Calculated properties

amorphous InGaZnO4 of low density (4.75 g/cm³), O atom (neighbours Ga at 1.87 Å (which has 4 O), Ga at 1.88 Å (4 O), Zn at 1.91 Å (4 O)), defect-free, quenched sample 5
functional: r2SCAN ΔSCF
remark: not checked against measurements; a learned potential made the glass
EB(O 1s) − ⟨EB(O 1s, defect-free film)⟩: 0.83 eV